First-principles data

compound; symmetry; system; theory; remark; result
rock-salt MgO supercell with 2 of its 16 Mg atoms replaced by Be; -; one quasi-random cell, (111) film at -1% biaxial strain, space group P1, pseudocubic axes a ≤ b ≤ c, single domain at 0 K and fixed strain; DFT (LDA); "the same calculation in r2SCAN+rVV10 missed its lab check; r2SCAN+rVV10 misses the rise in permittivity seen in real (Be,Mg)O films"; "lowest principal static permittivity 9.04; middle principal static permittivity 10.0; highest principal static permittivity 10.3"
NiP3Si2; Imm2; relaxed using the r2SCAN functional, a the shortest axis and b the longest; DFT-PBEsol; -; ballistic conductance per area (across the (111) plane) 0.286 ×10¹⁵ S/m²
polar o-HfO2 with 25% of the cations replaced by Ce; -; unstressed, a single quasi-random Hf24Ce8O64 supercell, uniform P reversal in which polar and spacer layers trade places; DFT-r2SCAN; not checked against measurements; "switching barrier 33.6 meV per formula unit; energy of the reversed state relative to the start, with the dopants left in place 13.7 meV per formula unit; spontaneous polarization (half the charge switched along c) 40.4 μC/cm²"
gaseous TiCl4(PH3); -; name: tetrachloro(phosphine)titanium; ωB97X-D3(BJ); -; largest Cl-Ti-P angle 180 degrees
hexagonal La2O3; -; W_La defect; DD-RSH-CAM; -; "distance from the W atom to its nearest neighbour, O (charge +3) 1.92 Å; displacement of the W atom from the lattice site (charge +3) 0.24 Å; distance from the W atom to its nearest neighbour, O (charge +2) 1.90 Å; displacement of the W atom from the lattice site (charge +2) 0.25 Å; distance from the W atom to its nearest neighbour, O (charge 0) 1.86 Å; displacement of the W atom from the lattice site (charge 0) 0.95 Å"
gaseous BCl3(OH2)⁺; -; doublet, cation of: aquatrichloroboron; ωB97X-D3(BJ); -; "shortest B-Cl distance (center to ligand) 1.738 Å; longest B-Cl distance (center to ligand) 1.855 Å; B-O distance 1.545 Å; smallest Cl-B-Cl angle 86 degrees; largest Cl-B-Cl angle 121 degrees; smallest Cl-B-O angle 108 degrees"
zinc-blende GaAs; F-43m; vacancy of As next to a vacancy of Ga, in its lowest form at each charge; DD-r2SCAN; -; "lowest principal value of the elastic dipole (positive if it expands the crystal) (charge +1, Fermi level at the valence band top) -1.0 eV; middle principal value of the elastic dipole (positive if it expands the crystal) (charge +1, Fermi level at the valence band top) 1.3 eV; highest principal value of the elastic dipole (positive if it expands the crystal) (charge +1, Fermi level at the valence band top) 4.8 eV"
Al2Ti; Cmmm; 0.2 at.% Al excess, a < b; RPBE + dilute-defect thermodynamics; the same calculation in r2SCAN missed its lab check on diffusion in compounds; "effective activation energy at 300 °C of diffusion by the Al vacancy, formation plus migration (along a) 2.92 eV; effective activation energy at 300 °C of diffusion by the Ti vacancy, formation plus migration (along a) 2.74 eV; effective activation energy at 300 °C of diffusion by the Al antisite-vacancy pair, formation plus migration (along a) 2.53 eV; effective activation energy at 300 °C of diffusion by the Ti antisite-vacancy pair, formation plus migration (along a) 5.13 eV; effective activation energy at 300 °C of diffusion by the Al interstitial, formation plus migration (along a) 3.30 eV"
c-Si; -; B_Si–In_Si pair, charge -1, spin 1/2, about C3v symmetry, nucleus: Si with 4 Si at 2.35 to 2.36 Å, 6.25 Å from the atom with the most spin, mean of 3 alike; PBEsol on HSE06 geometries; -; net spin on the atom (in its Voronoi cell) 0.018 electrons
amorphous indium gallium oxide with an atomic In:Ga ratio of 3:1; -; "O atom (bonded to 2 In and 1 Ga; 3.67 Å from the defect) at interstitial H (charge -1; as a hydroxyl; nearest metals Ga at 2.4 Å, Ga at 2.5 Å, In at 2.7 Å, Ga at 2.8 Å and In at 3.0 Å)"; LAK on r2SCAN geometries; "such values missed their lab check; a learned potential made the glass; it may ionize in a larger cell; metals trap two of the electrons, and in HSE06 such forms are almost never as stable as charge +1; includes a lasting rearrangement of the glass"; quadrupole coupling C_Q of ¹⁷O 4.06 MHz
wurtzite Al0.67Sc0.33N with Be on 8.33% of the cation sites and O on 8.33% of the anion sites; -; stress-free, one quasi-random Al28Sc16Be4N44O4 cell; DFT (LDA); -; longitudinal sound speed along c at open circuit 7.87 km/s
the aqueous cleavage of the B-O bond of B(OH)2-OSi(OH)3 (a cluster model of borosilicate glass) by acetic acid; -; 3 further explicit waters, etchant at 1 mol/L, associative path; PBE0-D3(BJ)/SMD//B3LYP-D4; "this method missed its lab check; in ωB97M-V/SMD it lies below a neighboring minimum, so is no barrier from that side"; Gibbs energy of the second transition state relative to the separated reactants (H transfer, 25 °C) 49.0 kJ/mol
non-crystalline SiC hydrogenated to 42 at.% H (cell formula Si40C44H60); -; reaction Si-C + HF → Si-F + H-C of one molecule with one Si-C bond, at one 1.92 Å bond picked as typical, with the attacked Si bonded to 4 C, and the leaving C to 2 H and 2 Si at angles of 103°, 109° and 120° to the bond, in the product; r2SCAN+rVV10; the glass is a bond-switching model; "distance from the attacked Si to the leaving C 3.68 Å; distance from the attacked Si to the molecule's F 1.62 Å; distance from the molecule's F to the transferred H 2.69 Å; distance from the leaving C to the transferred H 1.09 Å"
elementary step CH3CH2O* + * → CH3CHO* + H* on Rh(111); -; -; rev-vdW-DF2; -; "C-H distance in the transition state (breaking bond) 1.50 Å; magnitude of the transition state's imaginary frequency (rigid slab) 731 cm-1; net Bader charge on the adsorbate in the transition state -0.33 e; zero-point correction to the forward barrier -0.17 eV"
TiSi2; Cmcm; free-standing 0.9 nm thick (010) film, 6 atomic layers, both faces Si-terminated and cut 1.99 Å above the next Ti layer, 300 K, current along [001]; DFT-r2SCAN; not checked against measurements; "ballistic conductance per width 9.26 G₀/nm; ballistic conductance per cross-sectional area 0.795 ×10¹⁵ S/m²; ratio to the bulk's ballistic conductance per area 2.12; ratio to the bulk's conductivity (at the same constant relaxation time) 1.78"
amorphous multicomponent oxide with In, Ga and Zn cations in a mole ratio of 2:1:3; -; In atom (bonded to 6 O at 2.03 to 2.39 Å), quenched sample no. 2, free of defects; r2SCAN with semicore states; "such values missed their lab check, which had only other elements; a learned potential made the glass; the sign means little, as η is near 1"; quadrupole coupling C_Q of ¹¹⁵In 217 MHz